| Formula | Symmetry | Functional | Remark | E_f [eV per atom] |
|---|---|---|---|---|
| TlAgMnSnBr6 | R3 | optPBE-vdW | - | -0.93 |
| Pt2NiAl3 | Ibam | TM | doubtful: it includes the strain energy of another functional's geometry | -0.47 |
| Sc4SbTeSeS | P2/m | PBEsol | - | -1.47 |
| VTaFe4 | F-43m | r²SCAN | - | -0.01 |
| Ag7Cd | Fm-3m | r²SCAN+rVV10 | - | -0.03 |
| Cs5CoSO2 | P4/mmm | PBEsol | - | -1.04 |
| HfPdP | P-62m | PBEsol | - | -1.07 |
| NaNCO | Cm | r²SCAN+rVV10 | - | -1.04 |
| MgSiB4 | P6/mmm | RPA@r²SCAN | - | 0.20 |
| Ti3SSe3Te2 | P3m1 | r²SCAN-L | doubtful: it includes the strain energy of another functional's geometry | -1.12 |
| PtNiGeSi | P4mm | r²SCAN | - | -0.31 |
| MoCu3Se4 | P-43m | r²SCAN | - | -0.34 |
| BaZrSe3 | I4/mcm | HSE06 | doubtful: it includes the strain energy of another functional's geometry | -1.85 |
| Co4Pd4Ni | I4/mmm | MACE-MPA-0 (machine-learned potential) | - | 0.04 |
| C10Br8 | P21/c | r²SCAN+D3(BJ)-ATM | - | 0.11 |
| ZrPt5Ag2 | I4/mmm | HSE06 | - | -0.61 |
| ordered Hg0.25Cd0.75Se0.75Te0.25 | P3m1 | r²SCAN | - | -0.59 |
| BaCuF6 | R-3m | WC | doubtful: it includes the strain energy of another functional's geometry | -2.28 |
| RaNiCl6 | R-3m | BEEF-vdW | - | -1.28 |
| Li7SbO6 | R3 | rVV10 | doubtful: it includes the strain energy of another functional's geometry | -2.02 |
| VSn2PtSe8 | P-3m1 | r²SCAN+rVV10 | - | -0.50 |
| ZrWSe2Te2 | P-3m1 | PET-OMAD-S (machine-learned potential) | doubtful: it includes the strain energy of another functional's geometry | -0.48 |
| InAl2B2As5 | R3m | PBEsol | - | 0.05 |
| CoAlCl6 | C2/m | rev-vdW-DF2 | - | -1.26 |
| Ti5GeSi2 | I4/mcm | PBEsol | - | -0.78 |
| La2OsRhSi4 | Amm2 | AM05 | doubtful: it includes the strain energy of another functional's geometry | -0.89 |
| HfSTe | Aem2 | rev-vdW-DF2 | - | -1.25 |
| Ni2Pd2Si | Cmmm | RPA@r²SCAN | - | -0.22 |
| YPt2Si | P63/mmc | r²SCAN+rVV10 | doubtful: it includes the strain energy of another functional's geometry | -1.15 |
| Nb6AlGa | Pm-3 | PBEsol | - | -0.20 |
| Mg2LaZnP3 | P63/mmc | HSE06 | - | -0.96 |
| Ca8Zn6CdIn | Cmmm | optPBE-vdW | doubtful: it includes the strain energy of another functional's geometry | -0.35 |